{"formula": "monoclinic Pd4SiGe3", "sg": "P21/m, #11", "case": "at 12 GPa", "xc": "r²SCAN", "a [Å]": 5.630, "unit-cell parameter b [Å]": 3.406, "lattice constant c [Å]": 12.28, "density [g/cm³]": 9.472, "average nearest-neighbour interatomic distance [Å]": 2.445, "minimum distance from Si to its nearest neighbors [Å]": 2.400}